Relaxed structures from a DFT study of the reaction P-O + CH3OH → P-OCH3 + H-O of one molecule with one P-O bond in borophosphosilicate glass with three B and two P to 14 Si (modelled as Si28B6P4O75)

They can include metastable forms, forms that only their symmetry keeps from distorting, and reference structures, such as a clean host or a free molecule. Many lattices were held, and may come from another functional. Learned potentials proposed many of the starting structures, and made any amorphous part.

A cell of the film with the gas or its products, at a minimum along the reaction's path (6 B, 1 C, 4 H, 76 O, 4 P and 28 Si atoms), relaxed in r2SCAN+rVV10:
119
Lattice="11.6022 -0.2262 0.2442 -0.2275 11.764 -0.137 0.246 -0.1383 11.7051" pbc="T T T"
Si 5.874 8.398 0.069
O 10.553 0.325 0.274
O 8.22 1.475 0.252
O 4.878 9.628 0.345
O 5.238 6.972 0.519
O 9.76 3.522 0.613
H 1.884 1.701 0.723
O 2.504 3.332 0.821
O 8.099 10.755 0.76
O 1.569 0.792 0.904
Si 10.194 5.042 0.931
O 7.235 8.57 0.927
Si 9.129 0.385 1.012
O 0.123 5.348 1.217
O 4.762 0.409 1.309
P 1.905 8.9 1.359
B 7.857 9.643 1.504
Si 4.266 10.601 1.462
O 2.667 10.246 1.556
O 4.341 4.783 1.74
Si 5.358 6.048 1.846
O 2.64 7.712 1.796
O 6.875 5.448 1.9
P 2.998 4.041 1.996
O 9.25 5.685 2.057
O 0.537 9.088 2.11
C 1.082 0.796 2.236
H 0.175 11.713 2.226
B 0.85 5.747 2.303
B 7.99 6.06 2.409
H 0.527 1.718 2.459
O 9.367 0.83 2.567
O 2.039 5.11 2.619
O 8.243 9.606 2.804
O 5.033 10.274 2.843
H 1.899 0.693 2.964
O 3.28 3.11 3.216
O 0.385 6.667 3.196
O 5.056 6.86 3.19
O 7.855 7.055 3.321
Si 0.085 8.231 3.454
O 10.135 8.219 3.941
Si 8.555 8.417 3.852
O 7.425 0.873 4.045
P 8.988 0.743 4.077
Si 4.58 10.189 4.39
O 2.982 10.385 4.404
O 5.249 2.169 4.627
O 9.429 2.14 4.668
Si 3.737 2.708 4.728
O 0.882 8.825 4.699
O 9.314 11.387 4.69
Si 4.922 7.159 4.758
O 4.962 8.756 5.006
Si 6.253 1.033 5.173
O 0.262 1.854 5.2
O 5.302 11.367 5.224
O 2.834 1.504 5.295
O 3.513 6.545 5.251
O 7.879 8.635 5.301
Si 1.811 9.911 5.415
O 1.257 4.995 5.45
O 6.183 6.575 5.619
O 3.633 3.987 5.71
Si 10.504 2.366 5.887
O 1.04 11.258 5.867
Si 1.438 1.098 6.01
O 10.643 3.978 5.971
Si 2.756 5.33 5.982
B 11.562 4.966 6.052
Si 7.385 7.451 6.29
O 11.191 6.214 6.512
O 6.878 1.522 6.574
O 8.695 6.481 6.602
O 2.527 9.13 6.625
O 10.027 1.835 7.321
P 10.037 6.955 7.284
O 10.257 8.39 7.334
O 1.374 1.67 7.514
O 2.629 5.704 7.539
O 6.863 8.039 7.684
Si 2.991 9.26 8.146
Si 6.785 1.206 8.158
O 5.625 0.118 8.413
O 4.407 8.561 8.416
O 3.037 10.834 8.507
O 8.182 0.607 8.68
O 9.989 6.248 8.695
Si 9.663 1.245 8.776
Si 5.756 7.776 8.815
Si 1.985 2.131 8.934
O 3.537 1.666 8.958
O 6.42 2.548 8.988
Si 2.158 5.3 9.034
O 5.476 6.191 9.012
O 1.919 3.717 9.063
O 1.849 8.589 9.052
Si 4.223 0.223 9.199
O 10.663 0.118 9.335
O 0.77 5.982 9.442
O 9.658 2.477 9.85
B 4.673 5.448 9.834
O 3.346 5.772 10.013
Si 10.951 6.418 10.011
O 1.139 1.47 10.133
O 6.394 8.296 10.198
Si 0.892 9.073 10.243
O 0.561 10.619 10.211
O 5.144 4.338 10.442
O 11.149 7.963 10.436
Si 6.176 3.123 10.488
Si 11.671 0.057 10.621
O 4.442 0.026 10.782
O 7.609 3.62 11.069
O 10.237 5.69 11.241
Si 8.943 2.735 11.285
O 5.576 2.01 11.496
O 1.746 8.72 11.58
B 5.001 0.812 11.752

A cell of the film with the gas or its products, at a minimum along the reaction's path (6 B, 1 C, 4 H, 76 O, 4 P and 28 Si atoms), relaxed in r2SCAN+rVV10:
119
Lattice="11.6022 -0.2262 0.2442 -0.2275 11.764 -0.137 0.246 -0.1383 11.7051" pbc="T T T"
O 1.224 8.876 -0.064
O 10.6 0.227 0.226
Si 5.619 8.485 0.175
O 4.56 9.636 0.532
O 9.817 3.565 0.618
O 5.054 7.015 0.604
O 2.385 3.341 0.784
O 8.178 10.707 0.774
O 5.888 0.279 0.926
Si 9.163 0.36 0.948
Si 10.195 5.101 0.938
O 7.003 8.676 1.009
O 0.905 10.909 1.228
H 2.452 11.642 1.181
O 0.088 5.421 1.305
P 1.222 9.366 1.397
Si 4.613 10.969 1.45
B 7.846 9.619 1.525
O 4.341 4.689 1.708
O 3.516 0.089 1.759
O 6.824 5.468 1.818
P 2.948 4.016 1.938
Si 5.286 6.007 1.857
O 9.19 5.758 2.004
O -0.096 8.815 2.04
H 0.523 0.93 2.149
O 2.408 8.978 2.152
B 0.851 5.757 2.38
B 7.918 6.071 2.376
C 0.508 11.698 2.397
O 9.398 0.868 2.487
O 2.1 5.2 2.564
O 8.387 9.471 2.771
O 5.195 10.511 2.885
H 11.224 11.032 3.103
H 1.578 -0.027 3.227
O 3.158 3.083 3.177
O 0.456 6.634 3.349
O 4.959 6.724 3.252
O 7.738 7.003 3.348
Si -0.069 8.147 3.557
Si 8.491 8.327 3.909
P 9.003 0.779 3.995
O 7.447 0.915 3.952
O 10.01 7.951 4.255
Si 4.614 10.291 4.372
O 5.234 2.167 4.491
O 3.022 10.506 4.472
O 9.473 2.165 4.585
O 0.814 9.008 4.569
O 9.323 11.414 4.601
Si 3.734 2.732 4.657
Si 4.858 7.196 4.787
O 4.932 8.802 4.889
Si 6.277 1.089 5.087
O 0.314 1.932 5.194
O 2.864 1.567 5.345
O 3.438 6.647 5.335
O 7.756 8.653 5.313
O 5.368 11.424 5.266
Si 1.789 9.991 5.381
O 1.269 4.991 5.521
O 3.7 4.058 5.585
O 6.083 6.649 5.726
Si 10.523 2.417 5.818
O 10.627 4.03 5.888
O 1.02 11.337 5.857
Si 1.464 1.168 6.044
B 11.561 4.999 6.032
Si 2.784 5.336 5.999
O 6.962 1.693 6.419
Si 7.33 7.489 6.36
O 11.169 6.254 6.459
O 8.644 6.49 6.586
O 2.379 9.178 6.641
O 10.042 1.881 7.249
P 9.995 6.938 7.262
O 10.2 8.372 7.377
O 1.408 1.7 7.564
O 2.731 5.571 7.585
O 6.932 8.06 7.809
Si 6.799 1.463 8.008
Si 3.011 9.293 8.109
O 5.611 0.405 8.226
O 4.429 8.554 8.206
O 3.16 10.855 8.498
O 8.138 0.834 8.65
O 9.982 6.15 8.637
Si 9.671 1.331 8.712
O 6.482 2.869 8.756
Si 5.72 7.833 8.847
Si 1.973 2.117 9.027
O 3.516 1.665 9.134
Si 2.188 5.258 9.074
O 5.466 6.249 9.058
O 1.997 8.589 9.142
O 10.578 0.109 9.244
Si 4.325 0.272 9.181
O 1.874 3.695 9.193
O 0.804 6.005 9.377
O 9.842 2.532 9.805
B 4.7 5.487 9.892
Si 10.96 6.388 9.932
O 0.542 10.6 10.011
O 3.359 5.738 10.073
O 1.085 1.41 10.168
O 11.115 7.964 10.229
Si 0.852 9.055 10.158
Si 6.347 3.271 10.331
O 6.126 8.422 10.29
Si 11.599 0.004 10.502
O 5.255 4.42 10.516
O 4.827 -0.044 10.684
O 7.796 3.712 10.916
O 5.883 2.01 11.196
Si 9.076 2.775 11.221
O 10.305 5.725 11.229
B 5.636 0.723 11.502
O 8.596 1.348 11.834

A cell of the film after the reaction (6 B, 1 C, 4 H, 76 O, 4 P and 28 Si atoms), relaxed in r2SCAN+rVV10:
119
Lattice="11.6022 -0.2262 0.2442 -0.2275 11.764 -0.137 0.246 -0.1383 11.7051" pbc="T T T"
O 1.285 8.892 -0.063
Si 5.567 8.523 0.169
O 4.519 9.694 0.495
O 9.848 3.587 0.562
O 5.001 7.056 0.614
O 8.135 10.729 0.777
O 5.789 0.337 0.909
Si 9.16 0.361 0.939
Si 10.164 5.125 0.926
O 2.516 3.017 1.001
O 6.949 8.708 1.008
O 0.809 10.904 1.207
O 0.074 5.449 1.252
H 3.154 0.865 1.376
P 1.237 9.415 1.393
Si 4.538 11.007 1.45
B 7.812 9.632 1.522
O 4.324 4.684 1.613
O 6.804 5.48 1.761
Si 5.263 6.006 1.823
O 3.425 0.08 1.879
P 3.007 3.949 2.01
O 9.167 5.694 2.048
O -0.057 8.755 2.009
H 0.529 0.942 2.15
O 2.426 9.073 2.171
B 0.845 5.731 2.333
B 7.892 6.055 2.362
C 0.492 11.698 2.38
O 9.4 0.859 2.48
O 2.079 5.129 2.471
O 8.381 9.457 2.753
O 5.142 10.499 2.859
H 11.206 11.069 3.119
H 1.581 -0.055 3.184
O 0.489 6.587 3.334
O 4.936 6.637 3.257
O 7.702 7.001 3.318
O 3.303 3.241 3.362
Si -0.058 8.104 3.52
O 7.426 0.908 3.922
Si 8.492 8.304 3.885
P 8.986 0.77 3.982
O 10.011 7.893 4.198
Si 4.601 10.254 4.358
O 3.02 10.488 4.506
O 9.453 2.156 4.574
O 0.804 8.966 4.552
O 9.287 11.403 4.6
O 5.258 2.165 4.659
Si 3.769 2.746 4.832
Si 4.867 7.147 4.781
O 4.927 8.755 4.842
Si 6.308 1.031 5.117
O 0.29 1.897 5.168
O 7.78 8.625 5.303
O 5.391 11.363 5.255
O 2.847 1.549 5.377
O 3.461 6.583 5.35
Si 1.764 9.958 5.372
O 1.285 4.944 5.545
O 6.106 6.626 5.717
Si 10.507 2.387 5.808
O 3.694 4.009 5.844
O 0.989 11.303 5.84
O 10.632 3.998 5.895
Si 1.429 1.133 6.033
B 11.573 4.959 6.044
Si 2.771 5.332 6.086
O 7.069 1.568 6.431
Si 7.35 7.467 6.357
O 11.189 6.216 6.473
O 8.666 6.474 6.6
O 2.338 9.137 6.636
O 10.017 1.836 7.231
P 10.023 6.931 7.261
O 10.235 8.365 7.34
O 1.335 1.667 7.552
O 2.627 5.713 7.638
O 6.938 8.034 7.806
Si 6.841 1.427 8.018
Si 3.007 9.296 8.082
O 5.617 0.412 8.249
O 4.447 8.596 8.157
O 3.144 10.871 8.431
O 8.153 0.8 8.715
Si 9.692 1.292 8.708
O 6.541 2.88 8.681
O 10.013 6.178 8.656
Si 5.703 7.843 8.828
Si 1.935 2.124 8.985
O 5.399 6.267 9.023
Si 4.288 0.291 9.143
O 3.487 1.688 9.056
O 1.837 3.708 9.113
Si 2.145 5.278 9.117
O 10.613 0.079 9.228
O 2.033 8.587 9.151
O 0.779 5.995 9.541
O 9.882 2.503 9.787
B 4.69 5.472 9.875
Si 10.94 6.438 9.983
O 0.607 10.623 10.008
O 3.35 5.668 10.115
O 1.082 1.438 10.167
O 11.14 8.014 10.239
Si 0.899 9.075 10.173
Si 6.395 3.277 10.256
O 6.087 8.422 10.282
Si 11.622 0.002 10.5
O 5.305 4.42 10.466
O 4.719 -0.003 10.675
O 7.832 3.713 10.864
O 5.925 1.99 11.079
Si 9.104 2.77 11.19
O 10.209 5.824 11.267
B 5.593 0.741 11.447
O 8.604 1.366 11.837
O 10.832 0.074 11.909

A cell of the film with the gas or its products, at a minimum along the reaction's path (6 B, 1 C, 4 H, 76 O, 4 P and 28 Si atoms), relaxed in r2SCAN+rVV10:
119
Lattice="11.6022 -0.2262 0.2442 -0.2275 11.764 -0.137 0.246 -0.1383 11.7051" pbc="T T T"
O 1.383 8.996 0.021
Si 5.847 8.528 0.132
O 10.524 0.179 0.256
O 8.326 1.613 0.362
O 4.839 9.757 0.381
O 5.229 7.088 0.562
O 9.683 3.775 0.739
H 1.204 2.719 0.758
O 2.766 3.392 0.815
O 7.99 10.87 0.817
Si 10.255 5.256 0.95
O 7.175 8.679 1.047
Si 9.15 0.425 1.062
O 0.324 2.463 1.1
O 0.211 5.529 1.175
O 4.846 0.57 1.327
P 1.911 9.187 1.457
O 2.616 10.59 1.49
Si 4.261 10.778 1.478
B 7.826 9.756 1.576
O 4.555 4.83 1.772
O 7.032 5.643 1.853
Si 5.486 6.157 1.867
O 2.768 8.097 1.923
P 3.17 4.166 1.984
O 9.393 6.018 2.075
B 0.98 5.918 2.235
O 0.591 9.352 2.285
B 8.103 6.273 2.429
C 0.423 2.42 2.501
O 2.218 5.322 2.46
O 9.386 0.773 2.647
O 8.31 9.713 2.845
H 0.967 1.532 2.86
H 0.905 3.307 2.935
O 4.972 10.415 2.876
H 11.018 2.173 3.138
O 0.536 6.826 3.155
O 5.14 6.898 3.238
O 3.345 3.304 3.273
O 7.888 7.182 3.411
Si 0.143 8.351 3.526
Si 8.61 8.544 3.922
O 10.182 8.284 3.994
O 7.402 0.848 4.08
P 8.965 0.722 4.15
Si 4.539 10.257 4.421
O 2.941 10.429 4.461
O 9.368 2.133 4.743
O 5.238 2.19 4.658
Si 3.746 2.781 4.762
Si 4.967 7.225 4.795
O 0.874 8.87 4.842
O 9.281 11.388 4.801
O 4.961 8.825 5.002
Si 6.239 1.056 5.213
O 2.773 1.604 5.275
O 0.195 1.842 5.307
O 3.569 6.58 5.283
O 5.256 11.413 5.296
O 1.318 5.034 5.429
O 7.92 8.765 5.367
Si 1.812 9.965 5.526
O 6.222 6.695 5.695
O 3.683 4.024 5.794
Si 10.471 2.438 5.92
O 10.679 4.043 5.853
B 11.613 5.01 6.003
Si 2.802 5.372 6.014
O 1.083 11.328 6.004
Si 1.435 1.171 6.086
Si 7.448 7.556 6.337
O 11.25 6.247 6.496
O 6.893 1.556 6.596
O 8.762 6.569 6.578
O 2.548 9.177 6.72
P 10.111 7.021 7.256
O 10.362 8.451 7.299
O 9.995 2.067 7.405
O 1.396 1.799 7.572
O 2.645 5.734 7.567
O 6.994 8.11 7.771
Si 6.803 1.358 8.196
Si 3.086 9.355 8.213
O 4.532 8.696 8.406
O 5.668 0.27 8.542
O 3.101 10.941 8.512
O 10.042 6.33 8.674
O 8.194 0.808 8.782
Si 9.684 1.422 8.847
O 6.432 2.756 8.923
Si 5.846 7.89 8.871
O 3.542 1.78 9.008
Si 1.985 2.224 9.016
Si 2.188 5.381 9.077
O 5.529 6.315 9.076
O 1.909 3.806 9.191
O 2.039 8.67 9.219
O 10.676 0.237 9.305
Si 4.232 0.343 9.259
O 0.818 6.109 9.45
B 4.712 5.566 9.877
O 9.774 2.594 9.979
O 3.382 5.881 10.035
Si 10.996 6.543 9.988
O 1.147 1.519 10.206
O 0.65 10.727 10.153
O 6.429 8.429 10.271
Si 0.953 9.177 10.284
O 11.201 8.098 10.363
Si 6.221 3.25 10.459
O 5.178 4.454 10.487
Si 11.65 0.107 10.601
O 4.363 0.145 10.857
O 7.65 3.712 11.057
O 10.285 5.845 11.232
O 5.666 2.072 11.409
Si 8.995 2.88 11.381
B 5.032 0.935 11.757

A cell of the film with the gas or its products, at a minimum along the reaction's path (6 B, 1 C, 4 H, 76 O, 4 P and 28 Si atoms), relaxed in r2SCAN+rVV10:
119
Lattice="11.6022 -0.2262 0.2442 -0.2275 11.764 -0.137 0.246 -0.1383 11.7051" pbc="T T T"
O 1.47 8.99 -0.041
Si 5.866 8.569 0.108
O 10.599 0.459 0.272
O 8.275 1.619 0.259
O 4.884 9.82 0.361
O 9.796 3.683 0.624
O 5.224 7.152 0.577
O 8.157 10.886 0.748
O 2.52 3.466 0.873
Si 9.175 0.524 1.026
Si 10.211 5.194 0.986
O 7.23 8.736 0.958
O 4.819 0.614 1.339
O 0.144 5.494 1.263
H 1.095 0.586 1.433
P 1.927 9.166 1.423
H 0.895 2.816 1.538
B 7.875 9.802 1.518
O 2.644 10.56 1.479
Si 4.277 10.809 1.467
O 4.382 4.918 1.736
O 6.898 5.614 1.91
Si 5.375 6.197 1.88
O 2.743 8.061 1.923
P 3.027 4.207 2.024
O 9.269 5.812 2.128
O 0.374 2.374 2.234
O 0.578 9.355 2.202
B 0.884 5.921 2.329
C 0.967 1.092 2.396
B 8.007 6.214 2.443
O 9.355 0.922 2.591
O 2.102 5.329 2.614
O 8.236 9.777 2.827
H 1.953 1.15 2.877
O 4.993 10.443 2.86
H 0.307 0.485 3.023
O 0.438 6.879 3.19
O 3.304 3.312 3.272
O 5.057 6.951 3.252
O 7.859 7.224 3.338
Si 0.103 8.427 3.493
O 10.142 8.379 3.929
Si 8.561 8.584 3.87
P 8.993 0.872 4.102
O 7.426 0.993 4.08
Si 4.55 10.338 4.407
O 2.949 10.516 4.425
O 5.258 2.324 4.661
O 9.426 2.277 4.673
Si 3.751 2.876 4.775
Si 4.931 7.307 4.807
O 0.84 8.991 4.787
O 9.554 -0.235 4.867
O 4.963 8.91 5.011
Si 6.248 1.17 5.197
O 5.267 11.518 5.245
O 2.844 1.675 5.347
O 0.274 2.013 5.257
O 3.529 6.71 5.34
O 7.908 8.792 5.331
O 1.274 5.159 5.464
Si 1.797 10.073 5.474
O 6.203 6.748 5.669
O 3.652 4.147 5.768
Si 10.508 2.534 5.876
O 10.648 4.146 5.941
O 1.056 11.432 5.938
Si 2.761 5.481 6.035
Si 1.449 1.273 6.069
B 11.576 5.122 6.062
Si 7.415 7.618 6.329
O 6.874 1.641 6.602
O 11.211 6.357 6.565
O 8.717 6.637 6.646
O 2.526 9.3 6.681
O 10.013 2.03 7.321
P 10.059 7.097 7.336
O 10.283 8.532 7.398
O 1.38 1.847 7.577
O 2.599 5.82 7.596
O 6.903 8.214 7.725
Si 6.802 1.364 8.19
Si 3.016 9.43 8.193
O 4.445 8.747 8.424
O 5.651 0.28 8.504
O 3.051 11.003 8.559
O 8.204 0.775 8.71
O 10.006 6.381 8.745
Si 9.683 1.417 8.769
Si 5.779 7.946 8.838
O 3.561 1.842 8.98
Si 2.001 2.283 9.002
O 6.452 2.731 8.985
O 5.477 6.363 9.01
Si 2.159 5.442 9.104
O 1.911 8.736 9.131
O 1.905 3.861 9.182
O 10.693 0.27 9.293
Si 4.231 0.398 9.251
O 0.784 6.139 9.528
O 9.72 2.623 9.868
B 4.698 5.616 9.851
O 3.371 5.922 10.052
Si 10.957 6.571 10.067
O 1.191 1.561 10.203
O 6.391 8.445 10.237
O 0.591 10.761 10.249
Si 0.915 9.209 10.293
Si 6.225 3.301 10.489
O 5.2 4.521 10.462
O 11.161 8.126 10.452
Si 11.666 0.183 10.589
O 4.396 0.229 10.847
O 7.665 3.774 11.067
Si 8.993 2.884 11.299
O 10.243 5.88 11.317
O 5.629 2.181 11.489
B 5.024 1.012 11.781

A cell of the film with the gas or its products, at a minimum along the reaction's path (6 B, 1 C, 4 H, 76 O, 4 P and 28 Si atoms), relaxed in r2SCAN+rVV10:
119
Lattice="11.6022 -0.2262 0.2442 -0.2275 11.764 -0.137 0.246 -0.1383 11.7051" pbc="T T T"
O 1.216 8.792 0.236
O 4.906 10.073 0.324
O 5.099 7.423 0.439
O 10.664 0.45 0.541
O 8.325 1.662 0.476
O 9.853 3.726 0.613
H 0.543 3.019 0.769
Si 10.255 5.27 0.822
O 8.139 10.945 0.819
O 7.184 8.818 0.913
O 2.557 3.384 1.054
O 4.209 5.189 1.117
O 0.177 5.538 1.137
Si 9.2 0.533 1.21
O 4.658 0.779 1.326
O 2.516 10.653 1.346
H 1.504 1.63 1.362
Si 4.151 10.951 1.446
C 1.322 2.7 1.453
O 6.87 5.778 1.523
B 7.854 9.829 1.531
Si 5.326 6.309 1.583
P 1.856 9.245 1.582
O 9.244 5.98 1.842
P 3.232 4.404 2.031
O 2.789 8.263 2.133
B 0.897 5.974 2.214
B 7.959 6.309 2.17
H 1.066 2.928 2.49
O 2.118 5.395 2.51
O 0.582 9.5 2.456
O 9.439 0.872 2.777
H 3.389 1.771 2.774
O 8.239 9.74 2.826
O 4.753 10.55 2.876
O 5.021 6.74 3.083
O 0.401 6.906 3.054
O 3.97 3.832 3.163
O 7.795 7.184 3.196
O 2.924 1.551 3.593
Si 0.052 8.388 3.574
Si 8.503 8.502 3.832
O 10.08 8.287 3.968
O 7.443 0.838 4.181
P 9.005 0.728 4.272
Si 4.425 10.189 4.423
Si 4.836 7.07 4.64
O 2.846 10.383 4.65
O 4.791 8.675 4.812
O 5.199 2.013 4.908
O 9.459 2.11 4.882
Si 3.595 2.267 4.902
O 0.806 8.728 4.93
O 9.319 11.35 4.857
O 3.491 6.346 5.148
Si 6.257 0.89 5.322
O 1.115 5.069 5.319
O 7.769 8.679 5.251
O 5.331 11.198 5.314
O 0.342 1.868 5.43
O 3.29 3.701 5.602
O 6.107 6.604 5.559
Si 1.672 9.871 5.641
Si 2.659 5.15 5.831
O 2.912 1.271 6.032
Si 10.535 2.307 6.106
B 11.47 4.968 6.077
O 0.806 11.166 6.057
Si 7.28 7.497 6.24
Si 1.365 0.974 6.337
O 10.638 3.917 6.28
O 11.046 6.245 6.388
O 8.583 6.523 6.564
O 6.987 1.337 6.69
O 2.329 9.151 6.927
P 9.942 7.033 7.174
O 10.155 8.469 7.159
O 2.628 5.473 7.415
O 9.984 1.672 7.474
O 6.813 8.118 7.637
O 1.056 1.47 7.846
Si 6.792 1.269 8.282
Si 3.006 9.56 8.315
O 4.548 9.15 8.352
O 2.867 11.162 8.524
O 5.499 0.363 8.583
O 9.962 6.403 8.622
Si 5.708 8.126 8.791
O 6.518 2.722 8.948
Si 2.062 5.25 8.897
O 8.112 0.625 8.956
Si 9.634 1.178 8.96
O 3.364 1.994 9.007
O 5.074 6.667 9.005
Si 1.755 2.216 9.079
O 1.422 3.779 9.07
Si 4.054 0.545 9.247
O 0.855 6.266 9.179
O 2.224 8.832 9.519
O 10.591 0.04 9.603
B 4.619 5.622 9.744
Si 11.023 6.606 9.845
O 3.275 5.442 9.938
O 9.744 2.459 9.965
O 6.411 8.633 10.152
O 5.499 4.735 10.265
O 11.248 8.146 10.279
O 1.114 1.534 10.401
Si 6.276 3.358 10.424
Si 0.977 9.166 10.47
O 0.656 10.722 10.531
Si 11.656 0.097 10.825
O 4.191 0.389 10.855
O 7.712 3.714 11.077
O 10.393 5.831 11.089
O 5.52 2.309 11.414
Si 9.028 2.844 11.367
B 4.882 1.159 11.75
Si 6.083 8.654 11.721

A cell of the film after the reaction (6 B, 1 C, 4 H, 76 O, 4 P and 28 Si atoms), relaxed in r2SCAN+rVV10:
119
Lattice="11.6022 -0.2262 0.2442 -0.2275 11.764 -0.137 0.246 -0.1383 11.7051" pbc="T T T"
O 5.085 7.561 0.441
O 1.026 8.727 0.357
O 10.709 0.603 0.516
O 8.291 1.666 0.485
O 5.035 10.186 0.528
H 0.424 2.973 0.706
O 9.71 3.784 0.715
O 7.289 8.832 0.743
O 8.309 10.927 0.734
O 2.376 3.618 0.802
Si 10.257 5.299 0.804
O 4.055 5.397 1.018
Si 9.242 0.572 1.186
H 1.603 1.733 1.222
C 1.298 2.774 1.316
O 0.072 5.551 1.344
O 2.474 10.592 1.264
O 4.515 0.81 1.371
O 6.774 5.839 1.422
B 7.936 9.824 1.423
O 9.154 6.216 1.518
Si 4.07 10.984 1.532
Si 5.241 6.403 1.556
P 1.818 9.209 1.613
P 3.17 4.446 1.867
B 7.886 6.401 2.001
O 2.785 8.233 2.113
H 1.091 2.991 2.367
B 0.879 5.981 2.36
O 2.097 5.351 2.594
O 0.634 9.532 2.578
H 3.358 1.75 2.747
O 9.428 0.875 2.765
O 4.003 3.676 2.787
O 8.197 9.735 2.75
O 4.506 10.648 3.025
O 4.985 6.718 3.099
O 7.75 7.178 3.111
O 0.491 6.95 3.221
O 2.916 1.466 3.563
Si 0.02 8.431 3.655
Si 8.463 8.49 3.75
O 10.037 8.251 3.87
O 7.455 0.735 4.204
P 9.023 0.679 4.263
Si 4.316 10.197 4.562
Si 4.804 7.073 4.655
O 4.728 8.672 4.807
O 9.389 11.299 4.803
O 5.204 1.93 4.885
O 9.438 2.063 4.897
Si 3.599 2.174 4.854
O 2.777 10.361 4.978
O 0.594 8.89 5.059
O 3.475 6.349 5.208
O 7.76 8.68 5.181
Si 6.269 0.825 5.342
O 3.31 3.702 5.265
O 1.118 5.092 5.431
O 5.32 11.154 5.407
O 0.333 1.899 5.457
O 6.082 6.65 5.588
Si 2.696 5.067 5.795
Si 1.506 9.916 5.874
O 2.906 1.305 6.056
Si 10.518 2.342 6.099
B 11.441 5.006 6.077
O 10.589 3.958 6.205
Si 7.265 7.558 6.232
O 10.981 6.287 6.319
O 0.767 11.282 6.328
Si 1.359 1.092 6.435
O 8.525 6.543 6.595
O 7.008 1.294 6.698
P 9.9 7.026 7.183
O 10.089 8.465 7.235
O 1.995 9.055 7.155
O 2.827 5.081 7.403
O 9.999 1.768 7.503
O 6.837 8.28 7.601
O 1.129 1.815 7.871
O 4.382 8.744 8.215
Si 6.849 1.186 8.293
Si 2.939 9.403 8.399
O 2.988 11.019 8.511
O 5.621 0.197 8.617
O 9.987 6.317 8.593
Si 5.756 8.118 8.772
O 6.511 2.627 8.949
Si 2.248 5.259 8.887
O 0.938 6.194 8.855
O 8.198 0.613 8.965
Si 9.684 1.253 8.989
O 3.513 1.858 8.978
O 5.629 6.546 9.135
Si 1.95 2.251 9.184
Si 4.162 0.399 9.251
O 1.807 3.82 9.481
O 10.702 0.143 9.576
B 4.759 5.675 9.712
Si 11.153 6.482 9.727
O 3.413 5.948 9.76
O 2.297 8.844 9.761
O 9.732 2.517 10.023
O 6.231 8.884 10.111
O 5.218 4.506 10.213
O 11.319 8.011 10.212
O 1.308 1.413 10.409
Si 6.206 3.274 10.404
Si 0.932 9.107 10.555
O 0.526 10.643 10.59
Si 11.717 0.112 10.835
O 4.255 0.258 10.861
O 10.723 5.607 10.985
O 7.622 3.714 11.061
O 5.509 2.224 11.424
Si 8.956 2.881 11.405
Si 6.093 8.768 11.708
B 4.853 1.093 11.767

A cell of the film with the gas or its products, at a minimum along the reaction's path (6 B, 1 C, 4 H, 76 O, 4 P and 28 Si atoms), relaxed in r2SCAN+rVV10:
119
Lattice="11.586 -0.1033 0.2494 -0.1051 11.793 0.2544 0.2481 0.2535 11.7058" pbc="T T T"
O 8.506 0.976 0.323
O -0.045 9.429 0.343
Si 7.413 2.182 0.354
O 0.294 6.457 0.602
Si 1.877 6.757 0.671
O 2.119 8.386 0.802
O 6.02 1.563 0.926
O 1.799 10.861 0.867
O 9.615 7.72 1.025
Si 5.409 10.25 1.247
O 7.863 3.373 1.324
B 6.012 7.62 1.338
O 7.002 10.582 1.299
Si 10.502 6.524 1.675
O 5.216 8.7 1.655
O 9.63 5.214 1.791
O 2.626 6.049 1.913
O 11.377 0.34 1.952
O 2.246 1.005 2.248
Si 1.153 11.596 2.183
Si 5.415 1.009 2.315
Si 9.019 3.842 2.34
O 6.288 6.745 2.343
O 4.733 11.289 2.301
O 10.16 2.695 2.36
O 4.259 1.993 2.847
O 8.958 0.376 2.941
Si 10.362 1.187 2.886
H 9.041 9.78 3.045
B 2.985 1.641 3.178
O 11.035 6.954 3.168
O 1.056 10.503 3.362
O 6.5 1.04 3.511
Si 2.816 5.966 3.517
H 10.538 8.96 3.523
O 8.343 4.05 3.792
Si 5.798 6.923 3.894
C 9.561 9.291 3.865
O 4.218 6.56 3.982
Si 7.813 0.318 4.085
O 2.618 4.491 4.089
P 0.06 6.404 4.19
O 1.577 6.854 4.151
O 8.73 8.204 4.281
O 10.871 1.285 4.442
O 2.492 1.959 4.404
O 5.897 8.413 4.467
O 11.38 4.877 4.575
H 9.71 10.014 4.675
B 1.445 10.366 4.66
O 7.382 10.599 4.738
O 6.681 5.915 4.773
H 9.177 7.735 5.001
Si 7.634 4.666 5.102
O 2.653 10.834 5.064
Si 2.859 3.334 5.181
O 8.405 1.113 5.37
Si 6.381 9.572 5.456
O 0.58 9.754 5.518
O 4.4 3.482 5.632
O 11.103 7.2 5.593
Si 9.939 1.449 5.763
O 6.764 3.517 5.82
O 5.111 10.494 5.833
B 5.559 3.019 6.196
O 8.791 5.149 6.152
Si 0.208 8.421 6.32
Si 3.618 10.686 6.365
O 10.064 2.87 6.486
O 1.874 3.364 6.47
O 10.45 0.326 6.834
O 7.006 8.938 6.81
O 3.65 0.227 6.993
O 1.509 7.794 7.009
O 5.535 2.041 7.144
Si 9.553 4.205 7.231
O 3.208 9.437 7.27
O 10.634 8.616 7.622
O 0.897 1.175 7.742
B 2.604 8.305 7.664
Si 1.721 2.588 7.881
O 10.879 4.917 7.9
Si 4.372 1.284 7.976
P 11.033 0.537 8.28
O 8.516 3.879 8.409
Si 7.227 9.215 8.38
O 3.172 2.25 8.481
O 8.649 9.971 8.608
O 3.125 7.604 8.695
O 0.863 3.502 8.902
O 5.962 4.355 8.895
Si 10.174 9.527 8.855
O 5.998 10.101 8.945
O 3.679 5.064 8.983
O 1.13 5.918 8.997
O 11.146 10.842 8.972
O 10.236 1.341 9.193
O 7.316 7.833 9.201
O 5.071 0.639 9.264
P 11.606 4.714 9.291
B 5.003 5.228 9.309
Si 2.662 6.257 9.438
Si 7.463 4.19 9.565
O 5.323 6.332 10.068
Si 5.832 11.223 10.103
O 10.365 8.671 10.215
O 2.07 9.922 10.312
O 7.775 5.569 10.382
Si 6.823 6.876 10.398
O 10.739 4.741 10.454
O 7.339 11.643 10.527
O 7.374 2.961 10.58
O 2.747 6.437 11.029
O 5.096 10.688 11.445
Si 10.32 9.174 11.748
P 1.72 9.849 11.72
O 6.763 7.7 11.782
O 9.465 10.524 11.781
Si 8.216 11.521 11.883
